Simulation summary

Compound, Space group, Functional, V/N [Å3/atom]
PbSe2, Pa-3, r2SCAN+rVV10, 30.8
Ta3Fe3BiSb2, P3m1, r2SCAN, 17.6